DFT results

Hf3Fe8Ga (space group Cm), neutral Fe vacancy (site 3 of 4), 36-atom cell, from the pure elements
functional: r2SCAN
formation energy: 2.76 eV

Y8CoIn3 (space group P63mc), neutral Y interstitial, 24-atom cell, from the pure elements
functional: PET-OMat-S (machine-learned potential)
formation energy: 3.07 eV

ordered LaPt2Sn0.5Si1.5 (space group P-4m2, No. 115), neutral Si monovacancy (5-fold site), 30-atom cell, from the pure elements
functional: r2SCAN
remark: doubtful: it includes the strain energy of another functional's geometry
formation energy: 2.55 eV

ZrTaNb4N6 (space group P3m1, No. 156), neutral Nb monovacancy (site 3 of 4), 48-atom cell, from the pure elements
functional: r2SCAN
formation energy: 2.56 eV

Sr2Zn7In (space group P-4m2, No. 115), neutral Sr monovacancy, 30-atom cell, from the pure elements
functional: BEEF-vdW
remark: doubtful: it includes the strain energy of another functional's geometry
formation energy: 2.62 eV

Pt5ZnAs (space group P4/mmm, No. 123), neutral antisite Zn on the As sublattice, 28-atom cell, from the pure elements
functional: r2SCAN
formation energy: 0.77 eV

TiV2Ir (space group P4_2/mmc, No. 131), neutral Ti monovacancy, 32-atom cell, from the pure elements
functional: PBEsol
formation energy: 2.38 eV

Hf5In3 (space group P6_3/mcm, No. 193), neutral In monovacancy, 32-atom cell, In-rich
functional: TM
remark: doubtful: it includes the strain energy of another functional's geometry
formation energy: 3.35 eV

Ga3B5N4As4 (space group Cm, No. 8), neutral N monovacancy (site 1 of 4), 32-atom cell, from the pure elements
functional: rMS-RPBEl
remark: doubtful: it includes the strain energy of another functional's geometry
formation energy: 1.46 eV

Na2LiCoH6 (space group P-3m1, No. 164), neutral O interstitial, 60-atom cell, from the pure elements
functional: r2SCAN
remark: doubtful: the cell isn't fully relaxed
formation energy: -2.70 eV

NaAu3HfTe4 (space group P-43m, No. 215), neutral Te monovacancy, 36-atom cell, from the pure elements
functional: HSE06
remark: doubtful: it includes the strain energy of another functional's geometry
formation energy: 2.70 eV

IrIn2O6 (space group Pnnm), neutral F interstitial, 36-atom cell, from the pure elements
functional: HSE06
remark: doubtful: it includes the strain energy of another functional's geometry
formation energy: -0.89 eV